{"compound": "amorphous InGaZnO4 with 6.9 OH per nm²", "system": "C atom (in C5H14NOSn; bonded to 3 H and N; one of 2 alike) of the adsorbed product of the step O-Sn(iPr)(NMe2)2* + H2O → O-Sn(iPr)(NMe2)(OH)* + HNMe2 (earlier: Sn(iPr)(NMe2)3 binds at O-H and loses NMe2 as HNMe2), coverage 0.86 per nm²", "method": "r2SCAN on r2SCAN+rVV10 geometries", "remark": "one small patch, and a learned potential made the glass; the surface is metastable, as it has a lower form; the product may have lower forms", "ground-state partial charge on C from Bader analysis [e]": 0.31, "Bader charge on C in the core-hole state, including the charge of the hole [e]": -0.78, "extra electrons in the adsorbate's Bader volumes with the core hole relative to the ground state (overestimate of charge transfer)": 0.16, "peak-to-peak variation of the initial-state carbon 1s shift among like atoms [eV]": 0.30}
{"compound": "the aqueous equilibrium [Ta(C2O4)2(OH)2(H2O)]⁻ + C2H2O4 ⇌ [Ta(C2O4)3(H2O)2]⁻ + H2O", "system": "ligand, in any protonation state: oxalate", "method": "r2SCAN-D4/SMD//B3LYP-D4 with no outer waters", "remark": "not checked against measurements, and ωB97M-V/SMD's mean absolute error on binding constants is 9.3 log units", "decimal logarithm of the equilibrium constant K at 25 °C": 0.3}
{"compound": "baddeleyite (zirconium oxide)", "system": "N(O)–Ti(Zr) center, charge +2, spin 1/2, on the O site with 3 Zr at a mean 2.09 Å, about C1 symmetry, nucleus: O with 3 Zr at 2.05 to 2.14 Å, 2.83 Å from the atom with the most spin", "method": "PBEsol on HSE06 geometries", "isotropic ¹⁷O hyperfine constant A_iso [MHz]": -4.75, "¹⁷O anisotropic HFCC A_aniso (A∥ = A_iso + 2A_aniso) [MHz]": -3.41, "¹⁷O NQCC [MHz]": -0.70, "net spin within the atom's Voronoi cell [electrons]": 0.021}
{"compound": "O vacancy near the interface of SiO2 on Si3N4 (model 2)", "system": "at a depth of 4.2 Å in amorphous SiO₂ from interface 1, 2-fold coordinated by Si", "method": "HSE06", "remark": "one site in one model; this method missed its lab check", "effective correlation energy U_eff at charge state +1 [eV]": -3.48}
{"compound": "atomic H on the Mo/Si-terminated tetragonal MoSi2(110) surface", "system": "1.9 H atoms/nm², most stable site", "method": "rev-vdW-DF2", "maximum displacement of the host atoms [Å]": 0.04, "host strain energy E_strain [eV]": 0.02}
{"compound": "amorphous InGaO_x (In/Ga = 1/5)", "system": "O atom (bonded to 3 Ga; 2.95 Å from the defect) at an O vacancy (charge 0; the missing O was bonded to 3 Ga; nearest metals Ga at 1.4 Å, Ga at 1.8 Å, Ga at 2.2 Å, Ga at 3.4 Å and Ga at 3.4 Å)", "method": "r²SCAN", "remark": "not checked against measurements; a learned potential made the glass; with the core hole its sign may differ", "initial-state O 1s core-level shift (CLS) from the mean O binding energy in the defect-free film [eV]": -0.02, "O 1s BE shift (initial state only, same atom, defective minus pristine) [eV]": -0.09}
{"compound": "dissociation of adsorbed CH₃CH₂OH into adsorbed CH₃CH₂O and H on CO-precovered Mo(110) (10.7 CO per nm²)", "system": "cell cross-section 1.12 nm^2", "method": "rev-vdW-DF2", "O-H bond length in the transition state (breaking bond) [Å]": 1.21, "ν‡ (magnitude of the imaginary frequency, fixed slab) [cm-1]": 1012, "total net Bader charge of the adsorbed species in the TS geometry [e]": -0.23, "zero-point energy correction to the forward activation energy [eV]": -0.20}
{"compound": "shorted metal/ferroelectric/metal capacitor with a tetragonal PbTiO₃ (001) film (space group P4mm) between a SrO-ended SrRuO₃(001) bottom contact and an Al(001) top contact", "system": "17 cation planes thick, ending in TiO2, cubic perovskite SrRuO3 and fcc Al strained to fit the film, abrupt single-domain model, polarized away from the top interface, reached by spontaneous reversal from the opposite polarity, at the interface that the polarization points away from", "method": "r2SCAN+rVV10", "remark": "not checked against measurements; an electrode reconstructed; the film reconstructed here", "surface density of contacts between the film's O and the electrode's Al [per nm²]": 13.3, "closest O(film)···Al(electrode) contact [Å]": 1.84, "mean interfacial bond length between film O and electrode Al [Å]": 1.84, "surface density of contacts between the film's Ti and the electrode's Al [per nm²]": 26.6, "closest Ti(film)···Al(electrode) contact [Å]": 3.00, "mean interfacial bond length between film Ti and electrode Al [Å]": 3.00}
{"compound": "PtSSe-on-PtSe₂ bilayer, AbC BcA stacked, with the PtSSe layer ordered Se-Pt-S upward", "system": "stacking order: bottom → top, anions: uppercase, in-plane lattices: strained to match", "method": "rev-vdW-DF2", "remark": "not checked against measurements", "valence band maximum with respect to the top-surface vacuum level [eV]": -6.197, "conduction band minimum relative to the top vacuum level [eV]": -5.359}
{"compound": "outer-sublayer N site substituted by C in suspended monolayer WSi₂N₄", "method": "rev-vdW-DF2", "lowest-energy charge state for a mid-gap Fermi level [e]": -1}
{"compound": "aqueous cleavage of the Zn-O bond of Zn(OH)(H2O)2-OZn(OH)(H2O)2 (a cluster model of an oxide of In, Ga, Zn or Sn, such as IGZO or ITO) by H2O2 (keeping its O-O bond)", "system": "3 extra explicit H2O, [etchant] = 1 M, incoming ligand coordinates to the metal first", "method": "ωB97M-V/SMD//B3LYP-D4", "remark": "this method missed its lab check; the metal has fewer neighbors than in many solids, so may react far more easily than its film; the metal may hold too few waters; ωB97M-V's barriers on metals are below measured ones; forms with a further bridge, which can be much lower, were left out", "gas-phase electronic component of the free-energy barrier at 25 °C [kJ/mol]": 15.2, "implicit solvation term in ΔG‡ (25 °C) [kJ/mol]": 13.5, "ZPE correction to the activation free energy at 25 °C [kJ/mol]": 0.3, "thermal enthalpy contribution to ΔG‡ at 25 °C [kJ/mol]": -3.7, "activation entropy term −TΔS‡ at 25 °C [kJ/mol]": 5.6}
{"compound": "substitutional chlorine impurity (Cl_O) in an amorphous oxide of In and Zn in the atomic ratio 2:1", "system": "at an O site that in the defect-free host had Zn at 1.87 Å, In at 2.04 Å and Zn at 2.05 Å, electron chemical potential at the CBM, atoms exchanged with ½Cl₂ and ½O₂", "method": "HSE06", "remark": "a learned potential made the glass; not checked against measurements; one site in one model; includes a lasting rearrangement of the glass", "E^f (q = +1) [eV]": 0.11}
{"compound": "hexagonal lanthanum(III) oxide", "space_group": "P-3m1, #164", "system": "bromine hopping between interstitial positions, path: the lowest for long-range travel within one plane, charge -1", "method": "PBEsol", "remark": "not checked against measurements", "lowest principal value of the migration dipole tensor, P_saddle − ⟨P_ground⟩ with the ground state averaged over its orientations (positive when it dilates the lattice) [eV]": -9.2, "ΔP2 (ΔP1 ≤ ΔP2 ≤ ΔP3), principal values of the saddle-point elastic dipole minus the orientation-averaged ground-state dipole, positive = expansive [eV]": -0.5, "highest principal value of the activation elastic dipole tensor (saddle point minus orientation-averaged ground state, positive for expansion) [eV]": 11.1}
{"compound": "S_Al at the CSL interface between Al₃Sc(111) and wurtzite AlN(000-1) with N termination of the AlN", "system": "on the most open Al position, 1 solute per 1.16 nm², 4:13 surface-cell ratio, 13.9° in-plane rotation, AlN under 3.2% and 3.2% strain", "method": "r²SCAN", "remark": "not checked against measurements; an idealized interface, with no sites tried inside the AlN; the solute relaxes over 1 Å off that site", "segregation energy from substitutional solution in the Al₃Sc bulk (negative when the solute is bound) [eV]": -2.05}
{"compound": "the reaction Co(iPr-amd)2(g) + 2/3 Si3H8(g) → CoSi2(s) + 2 CH3CH(CH3)NCCH2(g) + 2 CH3CN(g) + C2H4(g) + 17/3 H2(g)", "system": "iPr-amd: N,N'-diisopropylacetamidinate", "method": "ωB97M-V with measured sublimation enthalpies and rev-vdW-DF2's formation energy of the solid", "remark": "this method missed its lab check", "heat of reaction at 298 K (ΔH) [eV]": 4.05}
{"compound": "silicon (100) surface, initially bare with p(2×2) buckled dimers, with 1.7 × 10¹⁴ I atoms/cm² adsorbed", "system": "1.18 nm^2 surface supercell", "method": "r2SCAN+rVV10", "mean atoms-in-molecules (AIM) charge by Bader partitioning for added I with Si coordination number 1 [e]": -0.55, "mean length of the I-Si bonds formed by added I with Si coordination number 1 [Å]": 2.465}
{"compound": "orthorhombic-phase (100) Hf₀.₅Zr₀.₅O₂ on top of a-SiO₂", "system": "Zr atom (bonded to 6 O at 2.07 to 2.59 Å; 2.0 Å from the defect's centre; 6.1 Å into the orthorhombic Hf0.5Zr0.5O2 from the interface) at an O vacancy (charge -2; 4.5 Å into the orthorhombic Hf0.5Zr0.5O2 from the interface) in a stack", "method": "PBEsol ΔSCF on HSE06 geometries", "remark": "atoms' shifts narrowly missed their lab check; one small model of the interface; the alloy is an ordered stand-in", "Zr 3d XPS shift relative to the mean line of pristine orthorhombic Hf₀.₅Zr₀.₅O₂ [eV]": -1.93, "initial-state ΔEB of Zr 3d relative to the mean line in orthorhombic Hf₀.₅Zr₀.₅O₂ without the defect [eV]": -1.02, "final-state relaxation contribution to the Zr 3d binding energy shift relative to the average for atoms inside pristine orthorhombic Hf₀.₅Zr₀.₅O₂ [eV]": -0.91}
{"compound": "germanium-I", "system": "Cd(Ge), at the measured lattice, charge 0, spin 1, about C3v symmetry, nucleus: Ge with 4 Ge at 2.44 to 2.46 Å, 2.44 Å from the atom with the most spin, mean of 6 alike", "method": "DD-PBE0 on HSE06 geometries", "remark": "probably depends on the cell's size; sensitive to the k-mesh", "net spin within the atom's Voronoi cell [electrons]": 0.032}
{"compound": "wurtzite aluminum nitride", "space_group": "P6₃mc, #186", "system": "Re(Al), spin magnetic moments of 2 and 1 μB in charge states +2 and +1, respectively", "method": "HISS", "remark": "such values missed their lab check", "spectral width of the emission at T = 0 K (e⁻ capture, initial q = +2) [eV]": 0.47, "0 K emission peak width (FWHM) for capture of a VBM hole by the +1 charge state [eV]": 0.47}
{"compound": "α-cristobalite SiO2(101) with 4.9 single silanols per nm²", "system": "band of the N-H stretch of NH bonded to C and Hf (one mode per cell) at the reacting site after the step O-HfCl3* + MeNH2 → O-HfCl2(NHMe)* + HCl (earlier: HfCl4 binds at O-H and loses Cl as HCl), 1.6 nm² cell", "method": "rev-vdW-DF2", "remark": "such values missed their lab check in r2SCAN+rVV10; the product may have lower forms", "vibrational frequency in the harmonic approximation [cm-1]": 3355}
{"compound": "clean Ru(0001)", "system": "band of the skeletal bend at C bonded to O, Ru and W (mixed with the skeletal bend at C bonded to O and W; skeletal bend at W bonded to four C and four Ru; the higher in wavenumber of 2 such; one mode per cell) at the reacting site after the step W(CO)5* → W(CO)4* + CO* (earlier: W(CO)6 dissociates at its bond to CO), supercell cross-section 1.0 nm²", "method": "PBEsol", "remark": "not checked against measurements; the product may have lower forms", "infrared intensity per cell for polarization perpendicular to the surface [km/mol]": 0.0}
{"compound": "amorphous In-Ga-Zn oxide (In:Ga:Zn = 3:1:2)", "system": "O atom (bonded to 2 In and 2 Zn; 2.68 Å from the defect) at an O vacancy with one H 3.3 Å away (charge -1; as H on metal; the missing O was bonded to 3 In and 1 Zn; the metals nearest to the vacant site are In at 1.7 Å, In at 2.1 Å, In at 2.5 Å, In at 2.7 Å and Zn at 3.7 Å)", "method": "HSE06 on r2SCAN geometries", "remark": "such values missed their lab check; a learned potential made the glass; it may ionize in a larger cell; metals trap two of the electrons, and in HSE06 such forms are almost never as stable as charge +1", "nuclear quadrupole coupling constant C_Q of ¹⁷O [MHz]": -3.35}
{"compound": "a C dangling bond (backed by three Si, a C adatom over a second-layer C) near the interface of SiO2 on the polar faces of 4H-SiC", "system": "0.5 Å into the amorphous SiO2 from interface 1, the Si face, (0001), of 4H-SiC against SiO2, total charge +1, reaction: among the atoms of C-H + H in a bond of the channel, a step that breaks C-H, Si-C and Si-H and forms C-Si and C-H", "method": "HISS", "remark": "one path at one site in one model; a more direct path may be much lower; the same calculation in HSE06 missed its lab check", "ETS − EIS [eV]": 1.20, "back-reaction barrier, Eb,rev [eV]": 3.82}
{"compound": "interstitial O near the interface of SiO₂ on Si₀.₇₅Ge₀.₂₅(001) strained to Si", "system": "1.2 Å into the Si0.75Ge0.25 from interface 2, bonded to 2 Si at charge 0", "method": "HSE06", "remark": "one site in one model; shallow levels aren't counted", "stable charge state across the Si₀.₇₅Ge₀.₂₅ band gap [e]": 0.00}
{"compound": "wurtzite gallium(III) nitride", "space_group": "P6₃mc, #186", "system": "Ca(Ga)–Mg(Ga) center, lowest-energy configuration for each charge state", "method": "DD-r2SCAN", "remark": "not checked against measurements", "relaxation volume in charge state 0 [Å³]": 14.3, "formation energy sensitivity to equibiaxial tensile strain in the (001) plane for the defect with charge 0, ∂E_form/∂ε [meV/%]": -351, "strain derivative of the defect formation energy for uniaxial stress along [100] (tensile strain positive), charge state 0, minimum over defect orientations [meV/%]": -120, "strain derivative of the defect formation energy for uniaxial stress along [100] (tensile strain positive), charge state 0, maximum over defect orientations [meV/%]": -116}
{"compound": "the gas-phase dissociative ionization e⁻ + WCl5(py) → WCl5 + pyridine⁺ + 2 e⁻", "system": "py: pyridine", "method": "ωB97M-V//ωB97X-D3(BJ)", "remark": "not checked against measurements", "thermochemical reaction threshold ΔE(0 K) [eV]": 10.43}
{"compound": "monoclinic HfO₂ (-111) slab, initially bare and then modified by exchanging O for 2 Br (3.1 per nm²)", "system": "recoil ejection of HfBr from the surface, Hf at z_top − 2.50 Å (z_top = highest atom), HfBr kicked as one unit along the outward normal with its shared ligands, bonded to the surface via 4 Hf-O, 1 Hf-Br and 1 Br-Hf, A = 1.31 nm², T = 0 K, 27.44 eV recoil, single trajectory, fragment = kicked atoms + ligands that went with them − any that came off", "method": "r2SCAN molecular dynamics", "out-of-plane kinetic energy of the departing fragment at 101.82 fs [eV]": 7.66, "out-of-plane kinetic energy of the departing fragment at 123.02 fs [eV]": 5.86, "out-of-plane kinetic energy of the departing fragment at 148.61 fs [eV]": 4.60, "out-of-plane kinetic energy of the departing fragment at 177.53 fs [eV]": 3.51, "out-of-plane kinetic energy of the departing fragment at 210.26 fs [eV]": 3.35, "out-of-plane kinetic energy of the departing fragment at 239.96 fs [eV]": 3.16}
{"compound": "amorphous In-Ga oxide (In:Ga = 1:1)", "system": "Ga atom (neighbours O at 1.92, 1.94 and 2.05 Å; H at 1.70 Å; nearest metal Ga at 2.54 Å; 1.7 Å from the defect) at an O vacancy holding one H (charge -1; as H on metal; the missing O was bonded to 2 In and 2 Ga; nearest metals Ga at 1.9 Å, In at 2.1 Å, In at 2.2 Å, Ga at 2.3 Å and Ga at 3.6 Å)", "method": "LAK on r2SCAN geometries", "remark": "such values missed their lab check; a learned potential made the glass; metals trap two of the electrons, and in HSE06 such forms are almost never as stable as charge +1", "C_Q (e²qQ/h) of ⁷¹Ga [MHz]": 19.1, "asymmetry parameter of the nuclear quadrupole interaction": 0.83}
{"compound": "bare (100)-oriented TiC surface", "system": "ordered monolayer of the thiol C18H38S (R-SH → RS* + ½ H2, R = octadecyl), 5.36 molecules/nm², 1 per cell", "method": "rev-vdW-DF2", "remark": "this kind of calculation missed its lab check", "film thickness from the topmost atom of the uncoated substrate to the topmost atom of the monolayer, ignoring hydrogen [Å]": 22.9}
{"compound": "amorphous InZnO_x (In/Zn = 1/5)", "system": "Zn atom (bonded to 4 O; 2.93 Å from the defect) at interstitial H (charge +1; as a hydroxyl; nearest metals Zn at 2.2 Å, Zn at 2.4 Å, Zn at 2.6 Å, Zn at 2.7 Å and In at 2.8 Å)", "method": "r²SCAN", "remark": "such values missed their lab check; a learned potential made the glass", "nuclear quadrupole coupling constant C_Q of ⁶⁷Zn [MHz]": 20.5, "asymmetry parameter of the nuclear quadrupole interaction": 0.51}
{"compound": "one adsorbed Mg atom on an Ag(111) substrate", "method": "PBEsol", "remark": "the same calculation in r2SCAN+rVV10 missed its lab check on barriers", "lowest hopping diffusion barrier [eV]": 0.042}
{"compound": "GaF₃(01-12) with a single GaF₃ unit added", "system": "reaction Ga* + 3 F* + 3 C2H6(g) → Ga(C2H5)3(g) + 3 HF(g) at the added Ga atom (originally bonded to 6 F), 2.01 nm^2 surface supercell", "method": "r2SCAN+rVV10", "remark": "this method missed its lab check on which materials etch", "energy change of the overall reaction per etched atom [eV]": 6.20}